Simulation summary

Task: estimate the DFT-PBEsol result for cubic IrSbTe in P2₁3 (+1% isotropic strain within the (111) plane).
Answer: hole mass (harmonic mean over directions) 0.273 m_e, energy relative to the unstrained cell 3.383 meV/atom and mean in-plane stress, positive in tension 2.458 GPa

Task: estimate the DFT-PBEsol result for tetragonal V₃TaCs₄N₈ in P-4m2 (remark: doubtful).
Answer: hole mass (harmonic mean over directions) 0.312 m_e

Task: estimate the HSE06+D3(BJ) result for triclinic C₁₈H₁₂AgS₁₂ in P-1.
Answer: volume 12.5 Å³ per atom

Q: What does PBE+U give for orthorhombic VCuCs₂O₄ in Cmc2₁?
A: The net magnetic moment is 0.00 μB per atom.

Task: estimate the PET-OMAD-S (machine-learned potential) result for monoclinic SnAlAgS₄ in C2.
Answer: formation energy -0.54 eV per atom

Q: What does PBEsol+DMFT give for tetragonal CoLaGe in P4/nmm?
A: The largest lasting moment of a d shell in the paramagnet is 0.392 μB, the largest instantaneous moment of a d shell is 1.464 μB and the mass enhancement of the quasiparticles is 1.691.

Task: estimate the SCAN+rVV10 result for hexagonal HfSSe in P6₃mc.
Answer: hole mass (harmonic mean over directions) 0.323 m_e

Q: What does GFN1-xTB (tight binding) give for trigonal Mo₄S₂Se₅Te in P3m1 (remark: doubtful: it relaxed to a cell whose proportions differ from the given one's by over 8%)?
A: The volume is 19.4 Å³ per atom.